First-principles data

unsupported (110) nanosheet comprising 6 cationic layers of orthorhombic Pca21-Hf0.5Zr0.5O2, polar axis c, Hf and Zr in alternate planes, bare by one-shot HSE06 on r2SCAN+rVV10 orbitals and geometries (remark: not checked against measurements) -> specific surface energy (mean of both faces) 1.58 J/m², relative energy with the bulk monoclinic (P21/c) phase set to zero 670.2 meV per cation, bulk energy difference ΔE, parent phase minus monoclinic (P21/c) phase 66.7 meV per cation
unsupported (111) nanosheet comprising 3 cationic layers of orthorhombic Pca21-ZrO2, polar axis c, with 4 H2O taken up on each face and 1 × (H⁺ taken off on the positive face and H⁺ added on the negative face) per 46 Å² cell by r2SCAN on r2SCAN+rVV10 geometries (remark: not checked against measurements) -> specific surface energy (mean of both faces, relative to the crystal and free H2O at 0 K) -0.33 J/m², E_rel w.r.t. monoclinic P21/c bulk and H2O(g) at 0 K -105.6 meV per cation, bulk energy difference ΔE, parent phase minus monoclinic (P21/c) phase 50.0 meV per cation, H2O adsorption energy per cell relative to the bare film (negative = favorable) -9.249 eV
freestanding (010)-oriented monoclinic HfO2 (P21/c) thin film with a thickness of 6 cation layers, with 2 NH3 taken up on each face per 26 Å² cell by r2SCAN+rVV10 (remark: not checked against measurements) -> specific surface energy (mean of both faces, relative to the crystal and free NH3 at 0 K) 0.74 J/m², E_rel w.r.t. monoclinic P21/c bulk and NH3(g) at 0 K 203.1 meV per cation, mean NH3 uptake energy per molecule, relative to the adsorbate-free film (negative if downhill) -0.867 eV
NiAl [Pm-3m], (301) surface, unreconstructed, vicinal to Al-ended (100), lowest-energy edge termination in PBEsol at midway chemical potentials, whose least coordinated atom is Al with 8 neighbours, with 0.5 fewer Al atoms per period than the crystal and its terraces would have by r2SCAN+rVV10 on rescaled PBEsol geometries (remark: not checked against measurements) -> specific surface energy (chemical potentials midway between the pure elements' limits) 2.29 J/m²